Computed values

Within transition-state theory on r2SCAN+rVV10, one Ne atom in amorphous SiO2 of ordinary density, built by bond switching (remark: this method missed its lab check on average over such films; the glass is a bond-switching model; uncertain by an order of magnitude or more; this model of silica is too open, and so too permeable; in some cells the top is approximate, as no saddle converged) is found to have a median log10 gas permeability over 5 cells (mol·m⁻¹·s⁻¹·Pa⁻¹, dilute limit, 25 °C) of -15.8, a median log10 gas permeability over 5 cells (mol·m⁻¹·s⁻¹·Pa⁻¹, dilute limit, 200 °C) of -15.0, a median log10 gas permeability over 5 cells (mol·m⁻¹·s⁻¹·Pa⁻¹, dilute limit, 400 °C) of -14.6 and a median log10 gas permeability over 5 cells (mol·m⁻¹·s⁻¹·Pa⁻¹, dilute limit, 900 °C) of -14.2.
One Xe atom in methylated silica glass (SiCOH) with three Si atoms for every two methyl groups (simulation cell Si27C18O45H54) (single-cell bottleneck, center-to-nearest-atom distance 1.74 Å in the pristine glass, closest approach 2.88 Å between Xe and H) was studied in transition-state theory on r2SCAN+rVV10 (remark: not checked against measurements; the glass is a bond-switching model; the top is approximate, as no saddle converged; uncertain by an order of magnitude or more; a real film may be far more permeable), where its log10 of that cell's dilute-gas permeability in mol/(m s Pa) at 25 °C equals -16.9, its log10 of that cell's dilute-gas permeability in mol/(m s Pa) at 200 °C equals -15.8 and its log10 of that cell's dilute-gas permeability in mol/(m s Pa) at 400 °C equals -15.3.
Within transition-state theory on r2SCAN+rVV10, one CO molecule in organosilicate glass (SiCOH) with CH2 as a quarter of its bridges (modelled as Si32C16O48H32) (remark: not checked against measurements; the glass is a bond-switching model; uncertain by an order of magnitude or more; a real film may be far more permeable; in some cells the top is approximate, as no saddle converged) is found to have a median log10 gas permeability over 5 cells (mol·m⁻¹·s⁻¹·Pa⁻¹, dilute limit, 25 °C) of -23.8, a median log10 gas permeability over 5 cells (mol·m⁻¹·s⁻¹·Pa⁻¹, dilute limit, 200 °C) of -20.5 and a median log10 gas permeability over 5 cells (mol·m⁻¹·s⁻¹·Pa⁻¹, dilute limit, 400 °C) of -18.8.